First-principles data

Compound & Case & Theory & Remark & Result \\
\hline
rupture of the Si–N linkage of Si(OH)$_3$-N(SiH$_3$)$_2$, a molecular model of silicon nitride, by HF together with acetic acid in aqueous medium & 1 M pre-complexed etchant, +3 explicit H2O, associative route & r²SCAN-D4/SMD//B3LYP-D4 & this method missed its lab check & G$_{rel}$ of the product complex (25 °C, reference: infinitely separated reactants) -33.0 kJ/mol \\
N–Hg pair (neutral atoms, isolated) & lowest-lying state found, unrestricted orbitals & scalar-relativistic Hartree-Fock & unlike r2SCAN's & number of spin-up minus spin-down electrons with the atoms 1.5 Å apart 3; number of spin-up minus spin-down electrons with the atoms 1.6 Å apart 3 \\
Y in place of Hf paired with a vacancy of O at the 180° domain wall on (100) in polar orthorhombic (Pca21) HfO2 & with the tetragonal pattern kept and the polar layers in register, charge +1, defect at (0.5, 0, 0.5) and (0.25, -0.25, 0.25) of the non-polar parent's cell, 3-fold O site, one defect per 51 Å² of wall, wall moving with oxygen staying in its cation tetrahedron & HSE06 on r²SCAN+rVV10 geometries & not checked against measurements; the wall slides freely from some places; the fixed cell favours places midway through a step; depends on the cell's width; uncorrected for its images' field, which can attract the wall & ΔE$_{barrier}$ for the DW to pass the defect, overall, easier direction 0.780 eV; overall DW propagation barrier across the defect site (harder direction) 0.988 eV \\
near-interfacial H_i defect in an a-HfO$_2$/a-InGaZnO$_4$ stack & 5.4 Å inside a-InGaZnO$_4$ from interface 2, O coordination number 1 (q = +1) and 1 (q = -1) & DFT-HSE06 & one site in one model; the H stays a proton, with its electrons on the stack's own atoms; its depth differs with its charge; this method missed its lab check & effective correlation energy U (negative for negative-U behavior), charge state 0 -1.80 eV \\